Calculated properties

r2SCAN+rVV10 predicts that a free-standing (100) slab of nonpolar orthorhombic (Pbcn) HfO$_2$ with 6 cation layers (Miller indices referred to a 4.9 × 5.7 × 5.2 Å cell, under -1.5% biaxial strain, clean surfaces) (remark: not checked against measurements) has a bulk in-plane stress parallel to the 5.13 Å cell axis at the film's strain (negative if compressive) of -3.13 GPa, an in-plane stress perpendicular to the 5.13 Å cell edge in the bulk crystal at the same strain (tensile positive) of -1.94 GPa, an in-plane shear stress along the 5.13 Å cell axis (absolute value, bulk reference at the same strain) of 0.00 GPa, an in-plane surface stress τ in the direction of the 5.13 Å cell vector (positive in tension) of -3.16 N/m, a surface stress component perpendicular to the 5.13 Å axis (positive in tension) of 0.12 N/m and a magnitude of the surface stress f$_{xy}$ (x along the 5.13 Å cell edge) of 0.00 N/m.